First-principles data

When orthorhombic SrSF (Cmce) is calculated with DFT-HSE06, the calculated minimum vertical gap between the valence and conduction bands is 3.39 eV. When claudetite II (As₂O₃) (spin polarization neglected) is calculated with DFT-r2SCAN, the ΔHf is -1.3 eV/atom. In experiments on As2O3 (monoclinic (claudetite), P21/c), the formation enthalpy is -654.8 kJ/mol (298 K). When betaII-Li₂CoSiO₄ (start: r²SCAN) is calculated with spin-polarised G0W0 from r²SCAN (with r²SCAN+U's spin-orbit coupling added), the Eg (r²SCAN+G₀W₀+SOC) is 5.08 eV, the energy separation between spin-up and spin-down conduction band minima from single-shot GW on r2SCAN with SOC is 0.00 eV and the E(lowest empty d) − E_CBM (G₀W₀/r²SCAN + SOC) is 0.02 eV. We ran RPBE on a (100)-oriented surface of monoclinic AuCrTe₄ (P2₁/c) (slab: large) and found that its H adsorption energy (RPBE) is 0.33 eV, its adsorption energy of CO calculated with the RPBE functional is -0.70 eV and its ΔE(*H) − ΔE(*CO) (GGA-RPBE) is 1.03 eV. We ran the study of a defect in DD-RSH-CAM (on r²SCAN+rVV10's structures) on the H interstitial in monoclinic BiIn₂O₃F₃ (P2/c) and found that its Hi donor transition level below the CBM, calculated with DD-RSH-CAM is 0.32 eV, its defect acceptor level above the VBM (DD-RSH-CAM) is 4.49 eV and its DD-RSH-CAM depth of the defect's deepest level from the nearer band edge is 0.32 eV. We ran DFT-r2SCAN on a (130)-oriented surface of tetragonal TaNb₄S₄ (I4/m) and found that its γ_surf is 1.0 J m-2. We ran HSE06+D3 on SiAsS (P2/m) and found that its calculated minimum vertical gap between the valence and conduction bands is 1.69 eV, its calculated Eg^SOC is 1.41 eV, its crystallographic density Dx is 3.34 g/cm3 and its signed distance to the hull of all other phases (positive above) is 77 meV per atom. We ran r²SCAN+rVV10 on AgBiP2S6 (P21) and found that its crystallographic density Dx is 4.37 g/cm3, its signed distance to the hull of all other phases (positive above) is 14 meV per atom and its cohesion energy is 3.47 eV/atom. We ran DFT-r2SCAN on MgNi2Sn (Fm-3m) and found that its shear modulus G is 55 GPa and its elastic modulus is 144 GPa. When rhombohedral Y₂CoSiI₂ (R3m) is calculated with DFT-r2SCAN, the crystallographic density Dx is 5.15 g/cm3, the signed distance to the hull of all other phases (positive above) is -6 meV per atom, the cohesion energy is 4.50 eV/atom and the DOS at the Fermi level is 0.36 per eV per atom. We ran DFT-r2SCAN on B2 FeCo (Pm3̄m) and found that its ΔHf is -0.2 eV/atom. We ran r²SCAN+U on MoTeO6 (P21) and found that its K0 is 80 GPa.